First-principles data

compound; space group; functional; formation energy [eV/atom]
Ir5Y6; I4/mmm; r2SCAN meta-GGA; -0.81
Ba6ScCrB6O18; R-3; HSE06 hybrid DFT; -2.91
Cr3S4-type FeTi2S4; C2/m; r2SCAN meta-GGA; -1.33
MgHf3; Pm-3m; r2SCAN meta-GGA; 0.10
Sc5Ru4Au; P4/mmm; r2SCAN meta-GGA; -0.68
Rb2Sn2(NH3); P21/c; r2SCAN+rVV10; -0.39
Cr3Ir7; C2/m; r2SCAN meta-GGA; -0.24
CuZr2Mg; P4mm; r2SCAN meta-GGA; -0.07
ScBiSe; P4/nmm; r2SCAN meta-GGA; -1.16
Nb3ZrN4; P-6m2; r2SCAN meta-GGA; -1.36
Pr3TmO6; R-3; r2SCAN meta-GGA; -3.69
BeHfB4; Cmmm; r2SCAN+rVV10; -0.49